Calculated properties

formula	case	method	remark	Franck–Condon (vertical) transition level from charge +3 to +2, above E<sub>v</sub> of a-In<sub>3</sub>GaZn<sub>2</sub>O<sub>8</sub> [eV]	reorganisation energy released in charge state +2 after vertical charge transition from +3 [eV]	ΔQ = (Σ m<sub>i</sub> ΔR_i²)^½ between charge states +3 and +2 [amu^½ Å]
interstitial copper near the interface between amorphous HfO<sub>2</sub> and the underlying amorphous In<sub>3</sub>GaZn<sub>2</sub>O<sub>8</sub>	0.5 Å into the amorphous In3GaZn2O8 from interface 2, bonded to 4 O + 1 Zn at charge +3, bonded to 2 O + 1 Zn at charge +1	HSE06	one site in one model; the glass itself may hold the carrier; includes a wider rearrangement of the stack; not converged with the cell's size	1.63	1.12	2.9